When Sc2ZrRu3 (P-3m1) is calculated with r2SCAN, the wavelength (dip in reflectance) is 740 nm and the reflectance (dip in reflectance) is 40 %.
We ran r2SCAN on Ga₈IrZr₂ (P4/mmm, No. 123) and found that its elastic constant (C11) is 181 GPa, its elastic constant (C12) is 69.9 GPa, its elastic constant (C13) is 83.1 GPa, its elastic constant (C33) is 197 GPa, its elastic constant (C44) is 48.3 GPa and its elastic constant (C66) is 36.4 GPa.
When C₁₀H₆Br₄Cl₂CoN₂ (P4̄b2, No. 117) is calculated with r²SCAN+rVV10, the distance to the next valence band of its spin is 0.00 eV.
When CrMnCoO₄ (Imma, No. 74) is calculated with r²SCAN+U, the mean electron mass is 1.10 m_e.
We ran r2SCAN on LaPd6Si6 (Ibam) and found that its electrons per atom (filled shells, La 5d) is 2.1, its band centre from the Fermi level (filled shells, La 5d) is -2.93 eV, its electrons per atom (filled shells, La 4f) is 0.2, its band centre from the Fermi level (filled shells, La 4f) is -2.40 eV, its electrons per atom (filled shells, Pd 4d) is 9.2 and its band centre from the Fermi level (filled shells, Pd 4d) is -4.08 eV.
When GaRhBa (P4/nmm, No. 129) is calculated with r²SCAN+rVV10, the bulk modulus is 31 GPa.
When RbLiU2S5 (I4/mcm) is calculated with r2SCAN, the mean electron mass is 9.30 m_e.
When Ir₂NaRb₃O₈ (C2/m, No. 12) is calculated with r2SCAN, the electrons per atom (filled shells, Rb 4p) is 6.0, the band centre from the valence band top (filled shells, Rb 4p) is -10.48 eV, the electrons per atom (filled shells, Ir 5d) is 6.1, the band centre from the valence band top (filled shells, Ir 5d) is -5.81 eV, the electrons per atom (filled shells, O 2p) is 4.9 and the band centre from the valence band top (filled shells, O 2p) is -3.94 eV.
We ran r²SCAN+rVV10 on ThMgK₂Te₄ (P2/m, No. 10) and found that its electron mass (along b) is 0.44 m_e, its electron mass (along [101]) is 0.64 m_e and its electron mass (at 6° from [10−1]) is 12 m_e.
We ran r²SCAN+rVV10 shifted to the HSE06 gap on HfZn₂Cl₈ (C2/m, No. 12) and found that its onset of direct absorption at 1 per μm is 5.21 eV, its theoretical onset above band gap is 0.40 eV, its onset of direct absorption at 10 per μm is 5.56 eV, its direct absorption at 589 nm is 0.00 per μm and its efficiency of an ideal solar cell 0.5 μm thick by direct absorption is 0.0 %.
We ran r2SCAN on Zn₂K₂TeO₆ (C2/m, No. 12) and found that its r2SCAN gap without the coupling is 2.84 eV.
When GaZn₈Cu₂ (C2/m, No. 12) is calculated with r2SCAN, the energy of formation is 0.06 eV/atom.
We ran r2SCAN on SnRh₅P (P4/mmm, No. 123) and found that its nearest neighbours (Rh–P) is 2.38 Å and its nearest neighbours (Rh–Sn) is 2.78 Å.
When VO(AsO4) (Pna21) is calculated with r2SCAN, the electrons per atom (filled shells, V 3d) is 2.9, the band centre from the valence band top (filled shells, V 3d) is -3.73 eV, the electrons per atom (filled shells, As 4s) is 0.5, the band centre from the valence band top (filled shells, As 4s) is -8.62 eV, the electrons per atom (filled shells, As 4p) is 1.1 and the band centre from the valence band top (filled shells, As 4p) is -4.65 eV.
We ran r2SCAN on CaZnO2 (Pna21) and found that its distance to the next valence band is 0.00 eV.
We ran r2SCAN on Y5Rh2Ga (I4/mcm) and found that its site moments (Ga) is 0.04 μB.
We ran r²SCAN+rVV10 on Y4ScTe5 (I4/mmm) and found that its permittivity at 633 nm (ε1) is -0.09 and its permittivity at 633 nm (ε2) is 3.6.
When AlW₂Si₃ (P4mm, No. 99) is calculated with r2SCAN, the energy of formation is -0.27 eV/atom.
When Sr2CoPdN (P4/mmm) is calculated with r2SCAN, the volume is 20.5 Å³/atom.
We ran r²SCAN+rVV10 on Au₂BaSiS₄ (I222, No. 23) and found that its elastic constant (C11) is 95.5 GPa, its elastic constant (C12) is 37.0 GPa, its elastic constant (C13) is 23.8 GPa, its elastic constant (C22) is 40.9 GPa, its elastic constant (C23) is 28.0 GPa and its elastic constant (C33) is 57.0 GPa.
When MoNdBa₂O₆ (C2/m, No. 12) is calculated with HSE06 (remark: 4f levels left out), the theoretical band gap is 1.26 eV.
We ran r²SCAN+rVV10 on Fr₂PS₅ (P1̄, No. 2) and found that its volume is 31.7 Å³/atom.
When Y5Sb4S (Immm) is calculated with r²SCAN+rVV10, the absorption of a small sphere in water (400 to 700 nm) is 12 μm²/μm³ and the absorption of a small sphere in water (700 to 1350 nm) is 5.3 μm²/μm³.
We ran r2SCAN on TiHfSc₂P₄ (P2/m, No. 10) and found that its nearest neighbours (Ti–P) is 2.55 Å, its nearest neighbours (Hf–P) is 2.60 Å and its nearest neighbours (Sc–P) is 2.61 Å.
We ran r²SCAN+rVV10 on C₁₅H₁₅N₅O₃Zn (P1̄, No. 2) and found that its electron mass (at 10° from a) is 9.3 m_e and its electron mass (at 8° from [01−1]) is 30 m_e.
We ran r2SCAN on NiAgSe₂ (P6₃/mmc, No. 194) and found that its interband ε2 (3 eV) is 8.6 and its interband ε2 (5 eV) is 5.7.
We ran HSE06 on NaHSeO₄ (P2₁/c, No. 14) and found that its theoretical band gap is 5.84 eV.
When PtSc₆Se₂ (P6̄2m, No. 189) is calculated with r2SCAN, the resistivity times mean free path along worst axis is 48.8 ×10⁻¹⁶ Ω m² and the spin polarisation of current is 30 %.
We ran r²SCAN+rVV10 on the Mössbauer signal from 121Sb nuclei in HgFr₄Sb₂ (R3̄m, No. 166) and found that its isomer shift against InSb (Sb) is 0.22 mm/s, its quadrupole coupling (Sb) is -9.91 mm/s, its field gradient Vzz (Sb) is 22.6 ×10²¹ V/m² and its field gradient's asymmetry (Sb) is 0.00.
We ran r2SCAN on K₃Sb₂N₂O₆F₇ (C2/m, No. 12) and found that its hole mass (along b) is 11 m_e and its hole mass (along c) is 16 m_e.
When BiAgSr₃O₆ (R3̄c, No. 167) is calculated with r2SCAN, the nearest neighbours (Bi–O) is 2.11 Å, the nearest neighbours (Sr–O) is 2.51 Å and the nearest neighbours (Ag–O) is 2.53 Å.
When SnLa₂Te₄ (C2/m, No. 12) is calculated with r²SCAN+rVV10, the mean Bader charge (La) is 1.73 e, the mean Bader charge (Sn) is 0.76 e and the mean Bader charge (Te) is -1.06 e.